DFT results

magnesium cadmium zinc telluride MgCdZnTe₃ (P3m1) by PBE+D3 -> hole mass (harmonic mean over directions) 0.238 m_e
GaAlAsSb (R3m), +0.8% biaxial strain in the (0001) plane by PET-OMAD-S (machine-learned potential) (remark: without LO-TO splitting) -> top optical phonon 349 cm-1
Sr₂CdAlBi₄ intermetallic (I4̄m2), (001) in-plane biaxial strain of -1.5% by TPSS -> density of states within about 0.2 eV of the Fermi level 0.236 states/eV per atom
gallium aluminum antimonide GaAlSb₂ (R3m) by PBE0@PBE -> calculated band gap 1.1 eV
TiSn3S8 (R-3m) by DFT-LDA (remark: doubtful: it includes the strain energy of another functional's geometry) -> energy of formation -0.8 eV/atom
niobium molybdenum nitride Nb₃MoN₄ (Pmm2), +1.5% [010] uniaxial strain by LAK -> calculated band gap 0.0 eV
CoNiCu2 (Pmm2), +2% uniaxial strain along [100], other dimensions held by MACE-MPA-0 (machine-learned potential) -> energy relative to the unstrained cell 3.773 meV/atom, uniaxial stress, positive in tension 5.119 GPa
MgCd3Zn4O8 (P3m1) by MACE-MPA-0 (machine-learned potential) -> volume 14 Å³/atom
WPt (Pmma) by r²SCAN -> energy of formation -0.2 eV/atom
ZrSi₅C₅Sn (Cm) by GGA-PBEsol -> density 4.242 g/cm³, mean distance to the nearest neighbour 1.919 Å, lattice constant a 11.27 Å, lattice constant b 3.138 Å, lattice constant c 10.23 Å, β of the conventional cell 117.3 °
geikielite (magnesium titanate) (R3̄) by r²SCAN (remark: doubtful) -> hole mass (harmonic mean over directions) 2.435 m_e
nickel carbide NiC₆ (P6/mmm) by GFN1-xTB (tight binding) -> density of states within about 0.2 eV of the Fermi level 0.110 states/eV per atom, elastic constant C11 890.0 GPa, elastic constant C12 239.4 GPa, elastic constant C13 41.18 GPa, elastic constant C33 121.0 GPa, elastic constant C44 -21.90 GPa
TiSiO4 (I41md) by GGA-PBEsol -> calculated smallest direct gap 1.487 eV
manganese zirconium titanium oxide Mn₂ZrTiO₆ (R3) by GGA-PBEsol (remark: not the ground state) -> volume 11 Å³/atom
ScInAlN3 (P-3m1) by rev-vdW-DF2 (remark: doubtful: it includes the strain energy of another functional's geometry) -> energy of formation -1.0 eV/atom
potassium tin arsenide K₅SnAs₃ (P2₁/c), (001) in-plane biaxial strain of +1% by HSE06@PBE -> calculated smallest direct gap 1.240 eV